Simulation summary

crystal & theory & remark & energy barrier for passing through the monolayer from the landing site [eV] \\
\hline
one Hf atom on a suspended graphene membrane with two adjacent carbon atoms missing & r2SCAN+rVV10 & not checked against measurements; leaving the opening costs more & 2.06 \\